First-principles data

* AgPtBaSb2 (space group P4/nmm): r2SCAN+rVV10 cell volume per atom 25.2 Å³ per atom
* MgY2LaN (space group P4/mmm): r2SCAN cell volume per atom 24.8 Å³ per atom
* CsTlCdSe2 (space group C2/m): r2SCAN+rVV10 cell volume per atom 34.3 Å³ per atom
* γ′-PdFe3N: r2SCAN cell volume per atom 11.4 Å³ per atom
* Zr2ScMgN4 (space group Imma): r2SCAN cell volume per atom 11.6 Å³ per atom
* CmHAt2 (space group P63/mmc): r2SCAN+rVV10 cell volume per atom 29.3 Å³ per atom
* Ga6RuLa (space group P4/mmm): r2SCAN cell volume per atom 18.8 Å³ per atom
* Au2CuCa5 (space group Pbam): r2SCAN cell volume per atom 27.9 Å³ per atom